DFT results

| Crystal | Symmetry | Case | Theory | Remark | Result | experiment |
|---|---|---|---|---|---|---|
| orthorhombic MgCdS2O8 | Amm2, #38 | - | HSE06@PBE | - | computed band gap E_g 5.78 eV | - |
| monoclinic SnSi2 | C2/m, #12 | (100) face, 18.5-Å-thick slab passivated with hydrogen | HSE06 | - | computed band gap E_g 1.11 eV | - |
| trigonal Si2CGe | P3m1, #156 | (11-20) face, 6.8 Å thick | GGA-PBE | doubtful: it includes the strain energy of another functional's geometry | surface energy 0.22 J/m^2 | - |
| orthorhombic Sn3Ge3Se3TeS2 | Amm2, #38 | - | RPBE | doubtful: it includes the strain energy of another functional's geometry | ΔE_mix vs. Amm2 SnGeSeTe and Amm2 SnGeSeS 6.659 meV per atom | - |
| rhombohedral TiTaC2 | R-3m, #166 | - | GGA-PBEsol | - | N(E) within ~0.4 eV of E_F 0.290 states/eV per atom | - |
| trigonal PtS2 | P-3m1, #164 | two-dimensional (2D) nanosheet, thickness of 3 layers | HSE06 | - | IP 5.82 eV | - |
| cubic ordered In0.25Ga0.75Sb | P-43m, #215 | point defect Sn(Ga), 1-in-12 replacement | SCAN | doubtful: it includes the strain energy of another functional's geometry | ΔE_sub 0.82 eV | - |
| hexagonal HfSSe | P-6m2, #187 | - | GGA-PBE | - | N(E) within ~0.4 eV of E_F 0.220 states/eV per atom | - |
| hexagonal ordered Ta0.5Nb0.5C | P-6m2, #187 | (11-20) face, 7.8 Å thick | GGA-PBE | - | E_vac − E_F 4.17 eV | - |
| Si3C2 | Cm | - | GGA-PBE | - | E_f 0.44 eV atom⁻¹ | - |
| cubic Li2AgSn | Fm-3m, #225 | (110) face, 6.7 Å thick | GGA-PBE | - | E_vac − E_F 3.85 eV | - |
| vacancy-ordered double perovskite Rb2TeCl6 | Fm-3m, #225 | - | r²SCAN | doubtful: it includes the strain energy of another functional's geometry | E_f -1.47 eV atom⁻¹ | formation enthalpy = -1237 kJ/mol (single crystal, 298 K) |